RbAuBr3 (C2/m) | revTPSS (remark: doubtful: it includes the strain energy of another functional's geometry) | formation energy per atom -0.9 eV atom⁻¹